Au1 Cu1 Sr2 [No. 11]
functional: BEEF-vdW
density of states within about 0.4 eV of the Fermi level: 0.531 states/eV per atom

MoWRu4Ni4 [Amm2]
functional: optB88-vdW
density of states within about 0.4 eV of the Fermi level: 1.300 states/eV per atom
energy of mixing from MoRu2Ni2 and WRu2Ni2 in the I4mm structure: -1.077 meV/atom

Li5 Y3 [No. 38]
functional: r²SCAN-L
density of states within about 0.4 eV of the Fermi level: 1.034 states/eV per atom

La1 Rh4 Sb3 Sr2 [No. 21], nickel substituting for rhodium (site 1 of 3), site fraction 1/12
functional: HISS
density of states within about 0.4 eV of the Fermi level: 0.400 states/eV per atom

B8 aluminium arsenide, sulfur substituting for arsenic, 16.7% S-doped
functional: PBEsol
density of states within about 0.4 eV of the Fermi level: 0.170 states/eV per atom

Pd5 Ti3 [No. 123], cadmium substituting for titanium (next to 9 Pd and 5 Ti), 8.33% Cd-doped
functional: PBEsol
density of states within about 0.4 eV of the Fermi level: 0.680 states/eV per atom

C1 Mn2 Sc2 Si2 [No. 139], neutral carbon-on-silicon antisite defect, supercell size: 35 atoms
functional: PBEsol
density of states within about 0.4 eV of the Fermi level: 0.785 states/eV per atom
spin polarisation near the Fermi level: -2.52 %
net spin moment of the cell: 4.196 μB
largest spin moment on one atom: 0.526 μB

Al6 Cu1 Ta1 [No. 123], manganese substituting for copper, site fraction 1/4
functional: optB88-vdW
density of states within about 0.4 eV of the Fermi level: 0.472 states/eV per atom